According to r2SCAN meta-GGA, the (10-11) facet of Ba3Sr2In4 (space group P-3m1, No. 164) (thickness t = 4.6 Å) (remark: doubtful: the average over energy may be far from the value at the Fermi level itself, and can even change the other way) has a density of states N(E) averaged over approximately EF ± 0.2 eV of 0.757 states/eV per atom. According to HSEsol, a (10-10)-oriented slab of RuB (~12 Å thick, outermost B replaced by P) has a density of states N(E) averaged over approximately EF ± 0.2 eV of 0.239 states/eV per atom. According to r2SCAN meta-GGA, a (100)-oriented slab of Co2PtSi2 (about 13 Å thick, orientation given in the ordered crystal's axes, with nickel in place of the outermost cobalt) has a density of states N(E) averaged over approximately EF ± 0.2 eV of 0.616 states/eV per atom. According to r2SCAN meta-GGA, the (0 0 1) facet of orthorhombic NiGe (thickness t = 11.5 Å) has a density of states N(E) averaged over approximately EF ± 0.2 eV of 0.428 states/eV per atom. At the DFT (PBEsol) level, the (100) surface of Sr2IrNiO6 (space group I4/m) (10.9 Å film) shows a density of states N(E) averaged over approximately EF ± 0.2 eV of 0.463 states/eV per atom, a degree of spin polarisation around EF of -9.79 % and a largest on-site spin moment of 1.287 Bohr magnetons. At the r2SCAN+rVV10+SOC level, the (1 1 0) facet of Hf2ZrIrN (space group Cmcm, No. 63) (thickness t = 9.3 Å) shows a density of states N(E) averaged over approximately EF ± 0.2 eV of 0.694 states/eV per atom. According to HSE06 hybrid DFT, the (1 0 0) facet of TiNb3Ga2 (space group Cmmm, No. 65) (thickness t = 10.7 Å) has a density of states N(E) averaged over approximately EF ± 0.2 eV of 0.644 states/eV per atom. At the MS-B86bl level, MgTiZn (space group P4/nmm) shows a density of states N(E) averaged over approximately EF ± 0.2 eV of 0.623 states/eV per atom. At the vdW-DF level, a (10-11) film of Mg2LaAs2 (about 10 Å thick (on the ordered crystal's own axes), with Sb for the outermost As) shows a density of states N(E) averaged over approximately EF ± 0.2 eV of 0.500 states/eV per atom. At the HSE06 hybrid DFT level, the (0001) facet of La3Co3Bi (space group P6_3/m, No. 176) (thickness t = 8.5 Å) shows a density of states N(E) averaged over approximately EF ± 0.2 eV of 0.387 states/eV per atom, a degree of spin polarisation around EF of 51.11 % and a largest on-site spin moment of 1.283 Bohr magnetons. At the r2SCAN meta-GGA level, the (10-11) surface of Ni3Cu2 (space group R-3m) (8.5 Å film) shows a density of states N(E) averaged over approximately EF ± 0.2 eV of 0.837 states/eV per atom, a degree of spin polarisation around EF of -63.04 % and a largest on-site spin moment of 0.902 Bohr magnetons. According to DFT (PBEsol), the (1 1 0) facet of Co2Pd2Ni3 (space group Imm2, No. 44) (thickness t = 10.4 Å) has a density of states N(E) averaged over approximately EF ± 0.2 eV of 1.218 states/eV per atom, a degree of spin polarisation around EF of -77.78 % and a largest on-site spin moment of 1.981 Bohr magnetons. At the HSE06 hybrid DFT level, the (10-10) surface of BaY2S3 (space group P-3m1) (10.3 Å film) shows a density of states N(E) averaged over approximately EF ± 0.2 eV of 0.348 states/eV per atom. At the HISS level, the (1 1 0) facet of anti-post-perovskite V3PN (thickness t = 8.8 Å) shows a density of states N(E) averaged over approximately EF ± 0.2 eV of 0.454 states/eV per atom. At the DFT (PBEsol) level, the (10-10) surface of MgLaAu2Zn2 (space group P-3m1) (15.5 Å film) shows a density of states N(E) averaged over approximately EF ± 0.2 eV of 0.617 states/eV per atom. At the r2SCAN meta-GGA level, the (1 0 0) facet of Pt2Pd2Ni5 (space group C2/m, No. 12) (thickness t = 10.4 Å) shows a density of states N(E) averaged over approximately EF ± 0.2 eV of 1.034 states/eV per atom, a degree of spin polarisation around EF of -72.58 % and a largest on-site spin moment of 0.984 Bohr magnetons. At the DFT-LDA level, Hf3RhCo2Al3 (space group P-62m, No. 189) shows a density of states N(E) averaged over approximately EF ± 0.2 eV of 0.642 states/eV per atom. At the HISS level, a (001)-oriented slab of MnGaSn (~12 Å thick, outermost Sn replaced by Zn) shows a density of states N(E) averaged over approximately EF ± 0.2 eV of 0.352 states/eV per atom and a largest on-site spin moment of 3.795 Bohr magnetons. According to r2SCAN+SOC, the (0 1 0) facet of Hf4RhPd (space group Cmmm, No. 65) (thickness t = 10.5 Å) has a density of states N(E) averaged over approximately EF ± 0.2 eV of 1.162 states/eV per atom. At the WC level, the (10-10) surface of Sc3PdAl3Si2 (space group P-62m) (5.7 Å film) shows a density of states N(E) averaged over approximately EF ± 0.2 eV of 0.415 states/eV per atom. At the PBEsol+SOC level, a (110) film of GdCu2In (about 9 Å thick) shows a density of states N(E) averaged over approximately EF ± 0.2 eV of 0.870 states/eV per atom, a largest on-site spin moment of 6.779 Bohr magnetons and a maximum magnitude of the site-projected orbital moment of 0.164 Bohr magnetons. At the r2SCAN+rVV10 level, LaScNi2Si2 (space group P-3m1, No. 164) shows a density of states N(E) averaged over approximately EF ± 0.2 eV of 0.424 states/eV per atom. According to DFT (PBEsol), the (1 0 0) facet of TaPd8 (space group I4/mmm, No. 139) (thickness t = 12.4 Å) has a density of states N(E) averaged over approximately EF ± 0.2 eV of 0.937 states/eV per atom. At the HSE06 hybrid DFT level, V3WAl2C2 (space group P3m1, No. 156) shows a density of states N(E) averaged over approximately EF ± 0.2 eV of 0.416 states/eV per atom.